## InGaWO6 (#113), (100) surface plane, thickness t = 9.4 Å
HISS+SOC results
EA: 5.4 eV

## SrCuInSe3 (P21/m), (010) surface, 6.1 Å film
r²SCAN+D3(BJ)-ATM results
EA: 3.3 eV

## Bi2InS4I (#12), (010) surface plane, thickness t = 5.9 Å
r²SCAN results
EA: 4.2 eV

## GaAlSe3 (#161), (11-20) surface plane, thickness t = 6.4 Å
r²SCAN results
remark: doubtful: the cells may differ in a second way, such as a distortion that only some of them made, so their differences needn't come from the stated change
EA: 4.7 eV

## ordered PbSe0.5Te0.5 (#141), (100) surface plane, thickness t = 9.4 Å
HISS+SOC results
EA: 4.4 eV

## Cu2SnBr6, neutral Br vacancy defect (VBr) in a sheet, 36-atom supercell
HISS results
EA: 5.6 eV

## NpOS (#129), (100) surface plane, thickness t = 7.5 Å
r²SCAN results
EA: 4.4 eV

## La2NSeF (#12), (110) surface plane, thickness t = 11.4 Å
LDA results
EA: 2.8 eV

## ZrSnS4 (#8), nanosheet, 1 monolayer
LDA results
EA: 6.5 eV

## aluminum phosphide (#136), (001) surface plane, thickness t = 11.7 Å
HISS results
EA: 3.5 eV

## CsO3Br (#160), (11-20) surface plane, thickness t = 16.1 Å
GGA-PBEsol results
EA: 2.5 eV

## ZrWMoS6 (#8), nanosheet, 1 monolayer
rMS-RPBEl results
EA: 5.6 eV

## ordered Ba0.5Sr0.5Te (#160), (11-20) surface plane, thickness t = 7.0 Å
TM results
EA: 2.3 eV

## CdInPSe (#160), (11-20) surface plane, thickness t = 6.3 Å
EV93 results
EA: 3.6 eV

## CsNaTe (P4/nmm), (100) surface, 10.5 Å film
MVS results
EA: 0.9 eV

## GeRhTe3 (#148), nanosheet, 1 monolayer
rMS-RPBEl results
EA: 4.1 eV

## Hg3S2Se (Cc), (010) surface, 12.7 Å film
HSE results
EA: 4.8 eV

## tetragonal cesium pertechnetate, (001) surface plane, thickness t = 10.4 Å
HSE results
EA: 3.2 eV

## KOsF6 (R-3), (11-20) surface, 3.8 Å film
GGA-PBEsol results
EA: 5.5 eV

## SrSn2Se3 (P-3m1), (10-10) surface, 14.8 Å film
GGA-PBEsol results
EA: 4.1 eV

## PtSe (P42/m), (101) surface, 9.6 Å film
r²SCAN results
EA: 5.1 eV

## CsRbBr2F2 (#107), (100) surface plane, thickness t = 4.2 Å
HSE results
EA: 1.9 eV

## Mg2Al2S3Te2 (P-3m1), sheet, 1 layer
SCAN+rVV10 results
EA: 2.7 eV

## AsP, nanosheet
HSEsol results
EA: 3.9 eV